When the point defect Nb_Ta in WTaSi (No. 62) (1 in 8) is calculated with r2SCAN+SOC, the substitutional energy is -0.2 eV.
When the point defect Hf_Bi in tetragonal zircon VBiO4 (No. 141) (1 in 6) is calculated with r2SCAN meta-GGA (remark: doubtful), the substitutional energy is -5.0 eV.